Computed values

trigonal LiZnFeF6 (P321)
functional: r2SCAN+U
electrons per atom (filled shells, Zn 3d): 10
band centre from the valence band top (filled shells, Zn 3d): -2.68 eV
electrons per atom (filled shells, Fe 3d): 5.5
band centre from the valence band top (filled shells, Fe 3d): -5.25 eV
electrons per atom (filled shells, F 2p): 5.7
band centre from the valence band top (filled shells, F 2p): -2.43 eV

orthorhombic Hf6ZrAl (Amm2)
functional: r²SCAN
electrons per atom (filled shells, Hf 5d): 3.0
band centre from the Fermi level (filled shells, Hf 5d): -1.56 eV
electrons per atom (filled shells, Zr 4d): 3.2
band centre from the Fermi level (filled shells, Zr 4d): -1.51 eV
electrons per atom (filled shells, Al 3p): 2.5
band centre from the Fermi level (filled shells, Al 3p): -2.38 eV

orthorhombic TlSc2F7 (Cmmm)
functional: r²SCAN
electrons per atom (filled shells, F 2p): 5.6
band centre from the valence band top (filled shells, F 2p): -3.04 eV

CaYIn4O8 (R3m)
functional: r²SCAN
electrons per atom (filled shells, O 2p): 5.0
band centre from the Fermi level (filled shells, O 2p): -5.02 eV

Co3RhAs4 (Pm)
functional: r²SCAN
electrons per atom (filled shells, As 4p): 3.5
band centre from the Fermi level (filled shells, As 4p): -4.79 eV

tohdite (Al5O7(OH))
functional: r²SCAN
electrons per atom (filled shells, Al 3p): 0.7
band centre from the valence band top (filled shells, Al 3p): -4.21 eV
electrons per atom (filled shells, O 2p): 5.2
band centre from the valence band top (filled shells, O 2p): -3.20 eV
electrons per atom (filled shells, H 1s): 0.3
band centre from the valence band top (filled shells, H 1s): -7.68 eV

monoclinic CaAu11Ga (C2/m)
functional: r²SCAN
electrons per atom (filled shells, Au 5d): 9.8
band centre from the Fermi level (filled shells, Au 5d): -4.47 eV
electrons per atom (filled shells, Ga 4s): 1.4
band centre from the Fermi level (filled shells, Ga 4s): -7.25 eV
electrons per atom (filled shells, Ga 4p): 2.6
band centre from the Fermi level (filled shells, Ga 4p): -4.36 eV

NiAs2O (P21/m)
functional: r²SCAN
electrons per atom (filled shells, Ni 3d): 8.3
band centre from the Fermi level (filled shells, Ni 3d): -2.55 eV
electrons per atom (filled shells, As 4s): 1.8
band centre from the Fermi level (filled shells, As 4s): -11.19 eV
electrons per atom (filled shells, As 4p): 3.0
band centre from the Fermi level (filled shells, As 4p): -3.76 eV

HfTiAs (Pnma)
functional: r²SCAN
electrons per atom (filled shells, Hf 5d): 3.2
band centre from the Fermi level (filled shells, Hf 5d): -2.34 eV
electrons per atom (filled shells, Ti 3d): 3.1
band centre from the Fermi level (filled shells, Ti 3d): -1.42 eV
electrons per atom (filled shells, As 4s): 1.4
band centre from the Fermi level (filled shells, As 4s): -12.19 eV

orthorhombic K3HgPb4 (Pmmn)
functional: r²SCAN
electrons per atom (filled shells, Pb 6p): 2.8
band centre from the Fermi level (filled shells, Pb 6p): -2.25 eV

orthorhombic Sc6Zn5 (Immm)
functional: r²SCAN
electrons per atom (filled shells, Sc 3d): 2.1
band centre from the Fermi level (filled shells, Sc 3d): -1.44 eV
electrons per atom (filled shells, Zn 3d): 9.9
band centre from the Fermi level (filled shells, Zn 3d): -7.25 eV

tetragonal Zr5SnP2 (I4/mcm)
functional: r²SCAN
electrons per atom (filled shells, Zr 4d): 3.2
band centre from the Fermi level (filled shells, Zr 4d): -1.82 eV
electrons per atom (filled shells, Sn 5s): 1.3
band centre from the Fermi level (filled shells, Sn 5s): -7.94 eV
electrons per atom (filled shells, Sn 5p): 3.1
band centre from the Fermi level (filled shells, Sn 5p): -2.47 eV

monoclinic tricobalt tetraselenide (C2/m)
functional: r²SCAN
electrons per atom (filled shells, Co 3d): 7.7
band centre from the Fermi level (filled shells, Co 3d): -2.42 eV
electrons per atom (filled shells, Se 4p): 4.5
band centre from the Fermi level (filled shells, Se 4p): -4.26 eV

triclinic C17H12ClNO2 (P-1)
functional: r2SCAN+rVV10
electrons per atom (filled shells, N 2p): 3.4
band centre from the valence band top (filled shells, N 2p): -6.96 eV
electrons per atom (filled shells, Cl 3p): 5.1
band centre from the valence band top (filled shells, Cl 3p): -3.87 eV

monoclinic Pd2VTe3 (P21/m)
functional: r2SCAN+rVV10
electrons per atom (filled shells, Pd 4d): 9.3
band centre from the Fermi level (filled shells, Pd 4d): -3.32 eV
electrons per atom (filled shells, V 3d): 3.9
band centre from the Fermi level (filled shells, V 3d): -1.73 eV
electrons per atom (filled shells, Te 5s): 1.8
band centre from the Fermi level (filled shells, Te 5s): -11.52 eV

tetragonal NaAgFeF6 (P42nm)
functional: r2SCAN+U
electrons per atom (filled shells, Ag 4d): 9.3
band centre from the valence band top (filled shells, Ag 4d): -2.41 eV
electrons per atom (filled shells, Fe 3d): 5.5
band centre from the valence band top (filled shells, Fe 3d): -6.01 eV
electrons per atom (filled shells, F 2p): 5.7
band centre from the valence band top (filled shells, F 2p): -3.18 eV

triclinic CsAg3F6 (P1)
functional: r²SCAN
electrons per atom (filled shells, Cs 5p): 6.0
band centre from the valence band top (filled shells, Cs 5p): -6.01 eV
electrons per atom (filled shells, Ag 4d): 9.5
band centre from the valence band top (filled shells, Ag 4d): -2.09 eV
electrons per atom (filled shells, F 2p): 5.7
band centre from the valence band top (filled shells, F 2p): -3.42 eV

Sr4N2Se (Cmcm)
functional: r²SCAN
electrons per atom (filled shells, N 2p): 4.8
band centre from the valence band top (filled shells, N 2p): -0.65 eV
electrons per atom (filled shells, Se 4p): 5.4
band centre from the valence band top (filled shells, Se 4p): -2.95 eV

triclinic Y4Zr3O12 (P-1)
functional: r²SCAN
electrons per atom (filled shells, Y 4d): 1.2
band centre from the valence band top (filled shells, Y 4d): -2.31 eV
electrons per atom (filled shells, Zr 4d): 1.7
band centre from the valence band top (filled shells, Zr 4d): -2.77 eV
electrons per atom (filled shells, O 2p): 4.9
band centre from the valence band top (filled shells, O 2p): -1.72 eV

tetragonal AgGa2Se4 (P-42m)
functional: r2SCAN+rVV10
electrons per atom (filled shells, Ag 4d): 9.7
band centre from the Fermi level (filled shells, Ag 4d): -3.67 eV
electrons per atom (filled shells, Ga 4s): 1.0
band centre from the Fermi level (filled shells, Ga 4s): -7.37 eV
electrons per atom (filled shells, Ga 4p): 1.7
electrons per atom (filled shells, Se 4p): 4.5

tetragonal C8H9F8N4NiSb (P4/nmm)
functional: r2SCAN+rVV10
electrons per atom (filled shells, Ni 3d): 8.2
band centre from the valence band top (filled shells, Ni 3d): -1.88 eV
electrons per atom (filled shells, Sb 5s): 0.6
band centre from the valence band top (filled shells, Sb 5s): -9.98 eV
electrons per atom (filled shells, Sb 5p): 0.8
band centre from the valence band top (filled shells, Sb 5p): -6.84 eV

hexagonal Mn4GeSiC2 (P-6m2)
functional: r²SCAN
electrons per atom (filled shells, Si 3p): 2.9
band centre from the Fermi level (filled shells, Si 3p): -4.38 eV
electrons per atom (filled shells, C 2p): 3.4
band centre from the Fermi level (filled shells, C 2p): -5.35 eV

trigonal PbGaTeO6 (P-31c)
functional: r²SCAN
electrons per atom (filled shells, O 2p): 4.9
band centre from the Fermi level (filled shells, O 2p): -3.54 eV

triclinic C22H16N2O14 (P-1)
functional: r2SCAN+rVV10
electrons per atom (filled shells, C 2p): 2.5
band centre from the valence band top (filled shells, C 2p): -4.96 eV
electrons per atom (filled shells, H 1s): 0.6
band centre from the valence band top (filled shells, H 1s): -6.41 eV
electrons per atom (filled shells, O 2p): 4.7
band centre from the valence band top (filled shells, O 2p): -3.41 eV

Ag5Zn2Sn (I4/mmm)
functional: r²SCAN
electrons per atom (filled shells, Ag 4d): 9.8
band centre from the Fermi level (filled shells, Ag 4d): -5.29 eV
electrons per atom (filled shells, Zn 3d): 10
band centre from the Fermi level (filled shells, Zn 3d): -7.75 eV
electrons per atom (filled shells, Sn 5s): 1.6
band centre from the Fermi level (filled shells, Sn 5s): -7.97 eV

Ba2PtCuAl4 (Amm2)
functional: r²SCAN
electrons per atom (filled shells, Al 3p): 2.6
band centre from the Fermi level (filled shells, Al 3p): -2.73 eV

rhombohedral Ba6RhPdAu2 (R3)
functional: r²SCAN
electrons per atom (filled shells, Ba 5p): 6.0
band centre from the Fermi level (filled shells, Ba 5p): -14.10 eV
electrons per atom (filled shells, Rh 4d): 9.1
band centre from the Fermi level (filled shells, Rh 4d): -1.61 eV
electrons per atom (filled shells, Pd 4d): 9.7
band centre from the Fermi level (filled shells, Pd 4d): -2.58 eV

tetragonal LaAu4Al8Si (P4mm)
functional: r²SCAN
electrons per atom (filled shells, La 5d): 2.3
band centre from the Fermi level (filled shells, La 5d): -2.75 eV
electrons per atom (filled shells, La 4f): 0.2
band centre from the Fermi level (filled shells, La 4f): -1.88 eV
electrons per atom (filled shells, Au 5d): 9.5
band centre from the Fermi level (filled shells, Au 5d): -6.22 eV

trigonal Pt2SbSe3 (P-3m1)
functional: r²SCAN
electrons per atom (filled shells, Se 4p): 4.3
band centre from the Fermi level (filled shells, Se 4p): -4.13 eV

monoclinic K2La2PaSe6 (C2/m)
functional: r2SCAN+rVV10
electrons per atom (filled shells, Pa 5f): 1.8
band centre from the valence band top (filled shells, Pa 5f): -1.02 eV
electrons per atom (filled shells, Se 4p): 4.7
band centre from the valence band top (filled shells, Se 4p): -2.88 eV

Ni12GaAs3 (P4/mmm)
functional: r²SCAN
electrons per atom (filled shells, Ni 3d): 8.9
band centre from the Fermi level (filled shells, Ni 3d): -2.12 eV
electrons per atom (filled shells, Ga 4s): 1.3
band centre from the Fermi level (filled shells, Ga 4s): -7.72 eV
electrons per atom (filled shells, Ga 4p): 2.5
band centre from the Fermi level (filled shells, Ga 4p): -4.45 eV

orthorhombic Ti5Ge2Si2 (Cmce)
functional: r²SCAN
electrons per atom (filled shells, Si 3p): 3.1
band centre from the Fermi level (filled shells, Si 3p): -3.33 eV